Computed values

[PET-MAD-S 1.6 (machine-learned potential)] ordered SnS0.5Se0.5 in R3m, neutral sulfur vacancy, 28-atom simulation cell, with respect to the elemental phases (remark: doubtful: it includes the strain energy of another functional's geometry): formation energy = 2.47 eV
[r2SCAN] Zr2RhNiCu2In2 in P-4m2, neutral Rh vacancy, 32-atom cell: density of states within about 0.4 eV of the Fermi level = 0.535 states/eV per atom
[PBEsol] AsCuIn2S2 in I-4m2: lowest optical phonon at the zone centre (negative if imaginary) = 44.11 cm⁻¹
[HSE06] 4H-Ag in P63/mmc, Ir substituting for Ag (site 2 of 2), 1 in 36 (remark: doubtful: the k-mesh, or the interpolation on it, may be too coarse): density of states within about 0.4 eV of the Fermi level = 0.270 states/eV per atom